1. CuGaSi [No. 129], -1.5% biaxial strain in the (001) plane: WC density of states within about 0.2 eV of the Fermi energy 0.278 states/eV per atom